[one-shot HSE06 on r2SCAN+rVV10 orbitals and geometries] freestanding anatase (I41/amd) TiO₂ (110) slab with 8 cation layers, no adsorbates (remark: not checked against measurements; these methods wrongly put other TiO2 phases below rutile): relative energy E_rel (bulk P42/mnm rutile = 0) = 384.0 meV per cation, excess energy of the underlying bulk polymorph over bulk rutile (P42/mnm) = -90.5 meV per cation